Task: estimate the rev-vdW-DF2//r2SCAN+rVV10 result for tetrakis(ethylmethylamido)hafnium adsorbed on a full inhibitor layer of acetic acid (bound by AcOH + OH* → C2H3O2* + H2O; 3.4 per nm²) on amorphous SiO2 surface with an OH density of 4.1 nm⁻² (A = 1.45 nm² per cell) (remark: not checked against measurements; one patch of a glass that a learned potential made; the slab has a lower form).
Answer: non-dissociative adsorption energy (negative if bound) -0.86 eV

Task: estimate the r2SCAN+rVV10 result for (cyclopentadienyl)tris(dimethylamido)hafnium adsorbed on a full inhibitor layer of diethyl sulfide (bound by Et2S → C2H5S* + C2H5*; 2.5 per nm²) on bare Ru(0001) surface (A = 1.57 nm² per cell) (remark: not checked against measurements).
Answer: non-dissociative adsorption energy (negative if bound) -0.90 eV